cubic K₂NaP (F4̄3m, #216) (temperature: 600, doping: 21) was studied in scattering in proportion to the density of states in r2SCAN with spin-orbit coupling, where its Seebeck coefficient α with DOS-proportional scattering at a p-type doping level of 10²¹ cm⁻³ and 600 K equals 178 uV/K.